{"compound": "Zr3BiN", "space_group": "Cmcm", "method": "r²SCAN", "nearest neighbours (Zr–N) [Å]": 2.27, "nearest neighbours (Zr–Bi) [Å]": 3.00}